DFT results

When Ni2SeS [P-6m2] is calculated with r2SCAN linear response, Monte Carlo, the Néel temperature by linear response is 639 K. We ran DFT-r2SCAN on KCaAu2P2 [P-3m1] and found that its net moment is 0.00 μB/atom. We ran DFT-HSE06 on rhombohedral K₂Zr(BO₃)₂ [R-3m] and found that its calculated band gap is 5.30 eV. We ran DFT-r2SCAN on monoclinic Ag₂FeO₃ [C2] and found that its net moment is 0.67 μB/atom. When tetragonal Rb₂IrO₄ [I4/mmm] is calculated with DFT-r2SCAN, the net moment is 0.33 μB/atom. We ran r2SCAN+rVV10 on Bi2Ge5S8 [Cm] and found that its energy of formation is -0.27 eV/atom. When SrMnN2 [R-3m] is calculated with DFT-r2SCAN, the largest atomic moment is 2.87 μB, the magnetisation is 0.00 T and the lead of parallel spins over the best other order is -7 meV per magnetic atom. We ran DFT-HSE06 on trigonal GaZrS₃ [P3m1] and found that its calculated least direct gap is 1.93 eV.